Calculated properties

Within r2SCAN ΔSCF on HSE06 geometries, a Si atom (bonded to 4 O at 1.62 to 1.63 Å; 4.4 Å from the defect's centre; 1.1 Å into the amorphous SiO2 from the Si/SiO2 interface at the channel's lower face) at interstitial H (charge -1; 0.6 Å into the amorphous SiO2 from the SiO2/HfO2 interface nearest the channel's lower face) in a stack of HfO₂/SiO₂ on a (110)-oriented silicon substrate (remark: atoms' shifts narrowly missed their lab check; one small model of the interface; the frozen core made Si's shifts 12% too large in test molecules) is found to have a XPS binding-energy shift of Si 2p from the same atom's defect-free value of -0.16 eV. Interstitial O neighboring a Si atom occupying an Al lattice site in α-Al₂O₃ (charge -3, atom: Si with 4 O at 1.72 to 1.89 Å, part of the defect) was studied in HSE06 ΔSCF on r2SCAN geometries (remark: such values missed their lab check; the frozen core may make Si's shifts 10 to 20% too large), where its Si 2p core-level binding energy shift relative to substitutional Si on the Al site in charge state +1 equals -4.45 eV.